DFT results

Calculations on Bi2Zr5O13 in P21/c with r²SCAN yield a signed distance to the hull of all other phases (positive above) of 33 meV per atom.
With r²SCAN, we obtain for a (211) slab of cubic AlLaCaSiO6 in No. 216 (remark: may be polar) a surface energy of 2.48 J m⁻².
With r²SCAN, we obtain for a H interstitial defect (H_i) in c-zirconium(IV) nitride in No. 220 (remark: may include the filling of a band) a binding energy Eb of one inserted H atom of -1.66 eV.
Calculations on NaWO3 in R-3c with r²SCAN yield a volumetric mass density of 7.34 g/cm³, a signed distance to the hull of all other phases (positive above) of 3 meV per atom, a cohesive energy of the solid of 5.80 eV per atom and a density of states at the Fermi energy of 0.20 per eV per atom.
Calculations on monoclinic ThY8C2N4F6 in No. 8 with r²SCAN yield a formation enthalpy of -2.56 eV per atom.
Calculations on double perovskite PtMgLa2O6 with HSE06 yield a theoretical minimum direct band gap of 3.95 eV and a theoretical band gap with SOC of 3.87 eV.
Calculations on trigonal Hf4InS8 in No. 164 with r²SCAN yield a volume per atom of 27.5 Å^3/atom.
Calculations on monoclinic Cs2SiTe3 in No. 12 with r2SCAN+rVV10 yield an area-averaged γ of the equilibrium crystal shape (ECS) of 0.20 J m⁻², a Wulff area fraction of the main facet family of 42 %, a flatness of the crystal's equilibrium form of 1.14, an elongation of the crystal's equilibrium form of 1.21, a sphericity (Wulff construction) of 0.90 and a formation energy at a particle size of 5 nm of -0.773 eV per atom.
With r2SCAN+U+rVV10, we obtain for a (130) slab of orthorhombic copper(I) perrhenate in No. 60 a surface energy of 0.45 J m⁻².
Calculations on orthorhombic SnLa2O5 in No. 62 with r²SCAN yield a formation enthalpy of -3.04 eV per atom.
Calculations on Cs3VO3(O2) in P212121 with r²SCAN yield a volumetric mass density of 4.31 g/cm³, a signed distance to the hull of all other phases (positive above) of 73 meV per atom and a cohesive energy of the solid of 4.35 eV per atom.
With r2SCAN+U, we obtain for monoclinic NiGeO6H6 in No. 4 a volumetric mass density of 3.85 g/cm³ and a signed distance to the hull of all other phases (positive above) of -14 meV per atom.
With r²SCAN, we obtain for orthorhombic AgLi5O4 in No. 70 a formation enthalpy of -1.60 eV per atom.
With HSE06, we obtain for LuMg2SbO6 in R-3 a theoretical energy band gap of 5.40 eV.
Calculations on triclinic Sr6Mo5O24As in No. 2 with r²SCAN yield an incompressibility of 73 GPa.
Calculations on trigonal Ti2Pb2Rb2O7 in No. 164 with r²SCAN yield an incompressibility of 37 GPa.